We ran r²SCAN+rVV10 on Rb3Sc3HfSe8 in R-3m (at 300 K) and found that its median phonon MFP for thermal transport is 23 nm, its thermal-conductivity-weighted median phonon group velocity is 2.1 km s⁻¹ and its median heat-carrier lifetime is 10 ps.